Relaxed structures from a DFT study of Bi on As's site at the Ga core of the 30° Shockley partial in GaAs (F-43m)

They can include metastable forms and reference structures, such as a clean host or a free molecule. Learned potentials proposed many of the starting structures, and made any amorphous part.

The defect in the dipole's cell (As287BiGa288), relaxed in r2SCAN:
576
Lattice="21.4436 -19.6645 0.9696 20.3312 19.6645 -0.8532 0 0 16.0337" pbc="T T T"
As 12.493 9.407 -0.357
Ga 28.719 10.233 -0.279
As 17.196 6.135 -0.18
Ga 26.456 6.941 -0.196
As 19.488 9.399 -0.16
As 26.424 9.393 -0.202
Ga 14.83 10.212 -0.231
Ga 21.804 10.212 -0.153
As 14.853 12.67 -0.207
As 21.913 2.855 -0.064
Ga 17.261 3.685 -0.113
Ga 24.218 3.674 -0.088
As 24.151 6.126 -0.144
Ga 19.516 6.946 -0.146
As 21.804 12.667 -0.12
Ga 17.183 13.49 -0.132
Ga 24.113 13.483 -0.146
As 24.136 15.938 -0.073
As 17.248 15.948 -0.047
Ga 19.579 16.786 -0.019
As 12.968 -0.451 0.146
Ga 15.213 0.419 0.058
Ga 22.022 0.403 0.052
Ga 26.859 -2.855 0.243
Ga 12.985 -2.911 0.292
As 29.27 -6.96 0.406
As 31.602 -3.648 0.394
Ga 10.727 -6.298 0.475
Ga 31.593 -6.111 0.497
As 10.755 -3.889 0.481
As 8.389 -6.999 0.601
Ga 6.098 -2.893 0.724
Ga 33.977 -2.986 0.812
As 6.141 -0.42 0.863
Ga 3.903 0.449 0.969
As 41.222 -0.415 1.101
Bi 34.039 -0.343 1.17
Ga 38.932 0.425 1.17
As 4.219 2.891 1.206
Ga 6.58 3.692 1.271
As 6.634 6.148 1.373
Ga 34.493 3.74 1.518
As 34.526 6.189 1.539
Ga 8.98 6.931 1.562
Ga 11.326 10.25 1.623
As 11.427 2.814 1.687
As 32.165 3.052 1.711
As 13.689 6.133 1.725
Ga 29.905 7.007 1.682
As 29.888 9.446 1.701
As 9.582 -0.615 1.768
Ga 13.743 3.678 1.802
As 27.621 6.139 1.801
Ga 16.018 6.946 1.809
As 16.002 9.401 1.787
As 22.96 9.393 1.847
Ga 18.325 10.217 1.841
Ga 25.269 10.207 1.81
As 25.261 12.658 1.839
As 18.433 2.86 1.915
As 25.381 2.86 1.921
Ga 20.745 3.675 1.927
Ga 27.679 3.682 1.866
As 20.68 6.127 1.867
Ga 22.992 6.94 1.86
As 18.338 12.673 1.875
Ga 20.658 13.492 1.894
As 29.959 -0.415 1.99
Ga 25.514 0.406 2.018
As 20.708 15.949 1.976
Ga 23.024 16.78 1.96
As 16.276 -0.41 2.118
As 23.214 -0.416 2.055
Ga 11.765 0.402 2.079
Ga 18.574 0.412 2.075
As 18.727 -16.774 2.21
Ga 21.041 -15.951 2.178
As 21.04 -3.68 2.195
Ga 16.407 -2.862 2.221
Ga 23.352 -2.867 2.197
As 21.106 -13.495 2.254
Ga 16.496 -12.66 2.316
Ga 23.425 -12.679 2.265
As 16.499 -10.21 2.339
As 23.446 -10.222 2.294
Ga 18.809 -9.398 2.294
Ga 25.77 -9.412 2.337
As 25.761 -6.955 2.312
As 18.786 -6.946 2.278
Ga 21.098 -6.133 2.262
As 14.114 -3.697 2.311
As 28.047 -3.679 2.292
Ga 30.373 -2.824 2.329
Ga 14.153 -6.151 2.356
Ga 28.085 -6.135 2.384
Ga 9.554 -3.003 2.412
As 30.446 -10.26 2.489
Ga 11.873 -9.432 2.472
As 11.859 -6.99 2.5
As 32.789 -6.942 2.539
Ga 31.988 0.754 2.502
Ga 7.231 -6.193 2.62
As 7.249 -3.749 2.673
Ga 7.494 0.421 2.75
Ga 35.14 -6.173 2.77
As 35.187 -3.724 2.841
Ga 37.535 -2.884 2.933
As 2.835 -0.419 2.977
Ga 0.552 0.426 3.037
As 37.794 -0.428 3.16
Ga 35.527 0.418 3.295
As 7.796 2.833 3.263
As 35.627 2.895 3.489
Ga 10.169 3.591 3.613
As 10.163 6.074 3.599
Ga 33.378 6.999 3.565
Ga 31.07 3.892 3.731
As 31.041 6.299 3.703
Ga 12.492 6.932 3.704
As 12.495 9.404 3.654
Ga 28.733 10.233 3.726
As 14.927 2.858 3.85
As 17.191 6.127 3.83
Ga 26.464 6.953 3.81
As 19.49 9.397 3.847
As 26.43 9.405 3.804
Ga 14.83 10.21 3.784
As 14.852 12.667 3.815
As 21.916 2.858 3.941
As 28.838 2.866 3.862
Ga 17.254 3.674 3.899
Ga 24.219 3.675 3.919
As 24.159 6.129 3.862
Ga 19.512 6.942 3.864
Ga 21.807 10.214 3.855
As 21.816 12.671 3.886
Ga 17.179 13.491 3.883
Ga 24.129 13.492 3.86
As 24.18 15.952 3.931
Ga 22.057 0.407 4.05
Ga 28.865 0.38 4.021
As 17.23 15.948 3.969
Ga 19.56 16.78 3.994
As 19.764 -0.413 4.069
As 26.589 -0.422 4.082
Ga 15.056 0.415 4.092
As 22.185 -16.776 4.175
Ga 17.587 -15.939 4.239
Ga 24.512 -15.946 4.187
As 17.575 -3.683 4.222
As 24.524 -3.69 4.227
Ga 19.877 -2.864 4.19
As 12.732 -0.43 4.202
As 17.643 -13.485 4.304
As 24.583 -13.491 4.272
Ga 19.953 -12.67 4.267
Ga 26.915 -12.68 4.336
As 19.964 -10.216 4.296
Ga 22.28 -9.403 4.294
As 15.325 -6.954 4.345
As 22.261 -6.95 4.276
Ga 17.629 -6.134 4.284
Ga 24.581 -6.142 4.301
Ga 12.938 -2.878 4.303
Ga 26.841 -2.866 4.261
As 13.048 -10.23 4.442
As 26.948 -10.218 4.355
Ga 15.347 -9.402 4.356
As 29.295 -6.93 4.413
As 31.655 -3.578 4.407
Ga 29.283 -9.403 4.464
Ga 10.668 -6.134 4.491
Ga 31.627 -6.065 4.502
As 10.635 -3.655 4.504
As 8.381 -6.984 4.609
Ga 6.168 -2.895 4.725
Ga 34.036 -2.834 4.84
As 6.418 -0.432 4.82
Ga 4.093 0.423 4.939
Ga 32.223 0.682 4.944
As 41.166 -0.421 5.133
Ga 38.881 0.418 5.204
As 4.25 2.88 5.204
As 34.357 -0.413 5.283
Ga 6.597 3.684 5.263
As 6.646 6.145 5.369
Ga 34.512 3.784 5.506
As 34.531 6.219 5.556
Ga 8.986 6.935 5.562
Ga 11.328 10.26 5.628
As 11.385 2.79 5.718
As 32.226 3.015 5.674
As 13.678 6.115 5.739
Ga 29.893 7.03 5.732
As 29.883 9.463 5.727
Ga 13.724 3.653 5.82
Ga 27.666 3.69 5.845
As 27.613 6.147 5.811
Ga 16.012 6.933 5.819
As 16.002 9.389 5.796
Ga 18.326 10.21 5.848
Ga 25.268 10.202 5.82
As 18.439 2.859 5.921
As 25.37 2.861 5.933
Ga 20.75 3.674 5.935
As 20.682 6.126 5.874
Ga 22.994 6.939 5.865
As 22.96 9.391 5.855
As 18.345 12.667 5.879
As 25.256 12.652 5.853
Ga 20.664 13.49 5.898
As 30.214 -0.348 5.98
Ga 18.593 0.411 6.047
As 20.718 15.946 5.972
Ga 23.033 16.786 5.952
As 16.301 -0.416 6.065
As 23.176 -0.419 6.089
Ga 25.46 0.407 6.071
As 18.721 -16.78 6.223
Ga 21.034 -15.948 6.19
As 21.036 -3.682 6.211
Ga 16.409 -2.867 6.215
Ga 23.346 -2.869 6.212
As 21.102 -13.492 6.264
Ga 16.504 -12.652 6.325
Ga 23.421 -12.67 6.275
As 23.448 -10.214 6.302
Ga 18.81 -9.395 6.307
Ga 25.775 -9.402 6.347
As 18.784 -6.944 6.293
As 25.772 -6.943 6.319
Ga 21.096 -6.134 6.275
As 14.117 -3.702 6.289
As 28.07 -3.656 6.296
Ga 30.396 -2.783 6.33
Ga 11.626 0.39 6.276
As 16.502 -10.204 6.353
Ga 11.874 -9.434 6.447
As 11.862 -6.994 6.441
Ga 14.158 -6.153 6.351
Ga 28.101 -6.118 6.389
As 30.45 -10.254 6.494
As 32.789 -6.929 6.548
Ga 7.225 -6.206 6.639
Ga 9.522 -3.001 6.628
As 7.224 -3.766 6.718
Ga 35.13 -6.143 6.773
As 35.175 -3.682 6.864
As 2.88 -0.412 6.916
Ga 7.354 0.442 6.949
Ga 37.526 -2.869 6.952
Ga 0.593 0.427 6.992
As 37.701 -0.408 7.194
As 9.518 -0.608 7.258
Ga 35.4 0.454 7.327
As 7.759 2.861 7.29
As 35.603 2.912 7.489
Ga 10.149 3.61 7.634
As 10.155 6.088 7.609
Ga 33.366 7.013 7.578
Ga 31.078 3.753 7.705
As 31.063 6.203 7.696
Ga 12.489 6.937 7.711
As 12.495 9.41 7.659
Ga 28.717 10.238 7.743
As 17.199 6.13 7.837
Ga 26.454 6.943 7.824
As 26.424 9.394 7.816
Ga 14.831 10.216 7.783
As 14.857 12.677 7.805
Ga 28.983 0.447 7.942
As 14.949 2.856 7.856
As 28.811 2.893 7.857
Ga 17.263 3.682 7.904
Ga 24.216 3.676 7.932
As 24.149 6.128 7.874
Ga 19.518 6.944 7.871
As 19.491 9.397 7.856
Ga 21.806 10.211 7.863
As 21.807 12.665 7.896
Ga 17.189 13.492 7.882
Ga 24.115 13.482 7.87
As 24.138 15.937 7.942
As 21.911 2.856 7.954
As 17.254 15.948 7.963
Ga 19.584 16.783 7.994
As 19.718 -0.411 8.091
As 26.687 -0.405 8.05
Ga 15.214 0.418 8.074
Ga 22.017 0.404 8.076
As 22.197 -16.777 8.173
Ga 17.582 -15.951 8.248
Ga 24.524 -15.948 8.184
As 17.558 -3.679 8.233
As 24.537 -3.68 8.233
Ga 19.863 -2.862 8.201
As 12.969 -0.45 8.163
As 17.638 -13.493 8.314
As 24.588 -13.493 8.271
Ga 19.948 -12.674 8.278
Ga 26.922 -12.689 8.337
As 19.967 -10.218 8.305
Ga 22.283 -9.402 8.303
As 22.269 -6.948 8.284
Ga 17.616 -6.132 8.295
Ga 24.589 -6.134 8.307
Ga 12.985 -2.911 8.309
Ga 26.857 -2.854 8.262
As 26.95 -10.225 8.361
Ga 15.335 -9.401 8.366
As 15.309 -6.949 8.357
As 29.293 -6.932 8.422
As 31.642 -3.583 8.416
As 13.024 -10.204 8.455
Ga 29.283 -9.406 8.471
Ga 10.726 -6.296 8.491
Ga 31.622 -6.065 8.514
As 10.755 -3.888 8.497
As 8.388 -6.995 8.62
Ga 6.1 -2.894 8.74
Ga 34.001 -2.802 8.864
As 6.147 -0.42 8.878
Ga 3.912 0.45 8.983
As 41.231 -0.418 9.11
Ga 38.94 0.416 9.165
As 4.223 2.892 9.222
As 34.147 -0.357 9.273
Ga 6.583 3.693 9.287
As 6.637 6.15 9.389
Ga 34.491 3.76 9.528
As 34.524 6.202 9.558
Ga 8.982 6.935 9.577
Ga 11.329 10.256 9.636
As 11.427 2.814 9.703
As 32.191 3.008 9.711
As 13.69 6.132 9.741
Ga 29.903 7.009 9.707
As 29.887 9.448 9.722
As 9.584 -0.615 9.785
Ga 13.743 3.678 9.818
As 27.619 6.141 9.82
Ga 16.02 6.943 9.823
As 16.005 9.396 9.797
Ga 25.269 10.208 9.829
As 18.433 2.86 9.934
As 25.381 2.86 9.94
Ga 20.744 3.676 9.945
Ga 27.679 3.684 9.884
As 20.679 6.128 9.885
Ga 22.991 6.942 9.878
As 22.96 9.394 9.865
Ga 18.328 10.215 9.856
As 18.342 12.671 9.888
As 25.261 12.659 9.857
Ga 20.661 13.491 9.91
As 30.039 -0.403 9.991
Ga 25.515 0.407 10.044
As 20.712 15.946 9.99
Ga 23.027 16.779 9.975
As 16.274 -0.41 10.136
As 23.215 -0.415 10.076
Ga 11.766 0.401 10.096
Ga 18.571 0.412 10.094
As 18.735 -16.784 10.224
Ga 21.045 -15.951 10.192
As 21.04 -3.68 10.212
Ga 16.407 -2.862 10.239
Ga 23.352 -2.866 10.215
As 21.106 -13.496 10.27
Ga 16.497 -12.66 10.332
Ga 23.426 -12.678 10.281
As 23.448 -10.222 10.31
Ga 18.809 -9.398 10.311
As 25.765 -6.952 10.328
As 18.786 -6.946 10.295
Ga 21.098 -6.132 10.278
As 14.114 -3.696 10.328
As 28.051 -3.675 10.308
Ga 30.373 -2.818 10.343
As 16.5 -10.21 10.356
Ga 25.773 -9.409 10.353
Ga 14.153 -6.149 10.374
Ga 28.091 -6.131 10.399
Ga 9.555 -3.003 10.429
Ga 32.166 0.664 10.4
As 30.449 -10.254 10.504
Ga 11.87 -9.426 10.49
As 11.857 -6.985 10.518
As 32.794 -6.933 10.553
Ga 7.231 -6.19 10.639
As 7.249 -3.747 10.691
Ga 35.138 -6.151 10.766
As 35.197 -3.693 10.841
Ga 7.496 0.42 10.767
Ga 37.551 -2.883 10.945
As 2.845 -0.42 10.989
Ga 0.565 0.427 11.041
As 37.799 -0.429 11.149
Ga 35.514 0.372 11.208
As 7.796 2.833 11.279
As 35.621 2.862 11.474
Ga 10.17 3.59 11.629
As 10.163 6.074 11.614
Ga 33.374 7.006 11.58
Ga 31.088 3.852 11.73
As 31.049 6.269 11.71
Ga 12.492 6.931 11.719
As 12.495 9.403 11.667
Ga 28.732 10.235 11.745
As 17.19 6.128 11.847
Ga 26.462 6.954 11.828
As 26.43 9.406 11.822
Ga 14.831 10.207 11.787
As 14.855 12.663 11.805
As 14.926 2.858 11.867
As 28.844 2.864 11.875
Ga 17.253 3.675 11.917
Ga 24.218 3.676 11.936
As 24.157 6.13 11.88
Ga 19.512 6.943 11.881
As 19.489 9.398 11.864
Ga 21.806 10.215 11.873
As 21.815 12.672 11.904
Ga 17.181 13.488 11.894
Ga 24.128 13.493 11.878
As 24.18 15.952 11.95
Ga 28.918 0.381 12.022
As 21.916 2.858 11.959
As 17.236 15.945 11.982
Ga 19.565 16.777 12.007
As 19.763 -0.413 12.087
As 26.629 -0.418 12.089
Ga 15.055 0.415 12.109
Ga 22.056 0.408 12.068
As 22.19 -16.776 12.188
Ga 17.582 -15.956 12.245
Ga 24.516 -15.945 12.202
As 17.575 -3.683 12.239
As 24.527 -3.688 12.242
Ga 19.877 -2.864 12.207
As 12.731 -0.43 12.22
As 17.639 -13.496 12.317
As 24.584 -13.491 12.288
Ga 19.949 -12.676 12.283
As 19.963 -10.219 12.312
Ga 22.279 -9.405 12.31
As 22.262 -6.951 12.292
Ga 17.629 -6.134 12.3
Ga 24.583 -6.141 12.316
Ga 12.938 -2.878 12.321
Ga 26.845 -2.863 12.276
Ga 26.916 -12.68 12.352
As 26.949 -10.219 12.371
Ga 15.347 -9.402 12.371
As 15.325 -6.955 12.361
As 29.297 -6.931 12.429
As 31.663 -3.583 12.418
As 13.045 -10.226 12.458
Ga 29.284 -9.404 12.481
Ga 10.668 -6.133 12.51
Ga 31.63 -6.068 12.52
As 10.635 -3.654 12.522
As 8.38 -6.982 12.627
Ga 6.168 -2.894 12.743
As 6.417 -0.431 12.838
Ga 34.051 -2.853 12.852
Ga 32.268 0.656 12.885
Ga 4.09 0.423 12.957
As 41.181 -0.423 13.131
As 34.408 -0.43 13.224
Ga 38.904 0.421 13.194
As 4.248 2.879 13.221
Ga 6.596 3.681 13.28
As 6.644 6.141 13.385
Ga 34.515 3.778 13.493
As 34.532 6.215 13.56
Ga 8.985 6.93 13.578
Ga 11.326 10.249 13.643
As 11.384 2.79 13.735
As 32.239 2.979 13.677
Ga 29.899 7.017 13.736
As 29.886 9.453 13.739
Ga 13.723 3.654 13.836
As 13.677 6.116 13.755
As 27.615 6.145 13.825
Ga 16.01 6.937 13.834
As 15.998 9.394 13.808
Ga 25.267 10.203 13.838
As 18.438 2.861 13.938
As 25.374 2.859 13.946
Ga 27.669 3.689 13.856
As 20.681 6.127 13.891
Ga 22.993 6.939 13.883
As 22.959 9.392 13.873
Ga 18.324 10.211 13.865
As 18.341 12.668 13.896
As 25.255 12.653 13.871
Ga 20.661 13.492 13.916
As 30.258 -0.354 13.988
Ga 20.749 3.675 13.951
As 20.715 15.949 13.992
Ga 23.031 16.787 13.971
As 16.3 -0.416 14.082
As 23.187 -0.419 14.099
Ga 18.591 0.412 14.064
Ga 25.475 0.405 14.073
As 18.725 -16.778 14.233
Ga 21.037 -15.947 14.202
As 21.038 -3.682 14.227
Ga 16.409 -2.867 14.231
Ga 23.349 -2.868 14.227
As 21.103 -13.492 14.279
Ga 16.505 -12.654 14.336
Ga 23.421 -12.67 14.29
As 23.448 -10.215 14.317
Ga 18.811 -9.396 14.322
As 18.785 -6.944 14.308
As 25.77 -6.946 14.335
Ga 21.097 -6.133 14.29
As 14.117 -3.702 14.306
As 28.07 -3.66 14.31
Ga 30.398 -2.796 14.338
Ga 11.624 0.39 14.293
As 16.502 -10.205 14.367
Ga 25.774 -9.404 14.363
Ga 14.158 -6.154 14.367
Ga 28.099 -6.123 14.404
As 30.447 -10.261 14.51
Ga 11.874 -9.436 14.465
As 11.862 -6.995 14.459
As 32.786 -6.944 14.564
Ga 9.521 -3.001 14.646
Ga 7.224 -6.205 14.657
As 7.223 -3.765 14.737
Ga 35.138 -6.185 14.771
As 35.191 -3.74 14.853
As 2.872 -0.411 14.934
Ga 37.528 -2.884 14.967
Ga 0.582 0.427 15.01
Ga 7.35 0.441 14.968
As 37.77 -0.423 15.19
Ga 35.532 0.513 15.182
As 9.515 -0.608 15.276
As 7.757 2.859 15.308
As 35.628 2.95 15.479
As 10.153 6.086 15.626
Ga 33.371 7.002 15.59
Ga 10.147 3.609 15.652
Ga 31.079 3.745 15.706
As 31.066 6.196 15.702
Ga 12.488 6.936 15.729
Ga 28.99 0.448 15.937
As 14.948 2.857 15.873
As 28.811 2.892 15.868
As 19.721 -0.411 16.104
As 26.692 -0.406 16.056
As 22.191 -16.778 16.19
Ga 24.519 -15.952 16.201
As 17.559 -3.679 16.25
As 24.539 -3.679 16.249
Ga 19.863 -2.862 16.216
Ga 17.601 -15.925 16.257
As 17.648 -13.474 16.328
As 24.583 -13.498 16.288
Ga 19.957 -12.665 16.294
As 19.971 -10.212 16.321
Ga 22.286 -9.399 16.32
As 22.27 -6.946 16.3
Ga 17.617 -6.132 16.311
Ga 24.59 -6.134 16.324
Ga 26.916 -12.697 16.354
As 26.941 -10.236 16.378
Ga 15.335 -9.403 16.381
As 15.31 -6.952 16.373
As 13.026 -10.213 16.47
Ga 29.271 -9.426 16.488
